compound & symmetry & theory & remark & highest Γ-point phonon frequency [cm-1] \\
\hline
Ca2RbCsSb2 & P4mm, No. 99 & DFT-PBEsol & without LO-TO splitting & 195 \\
CsKRb2Te2 & P-3m1 & DFT-r2SCAN & without LO-TO splitting & 108 \\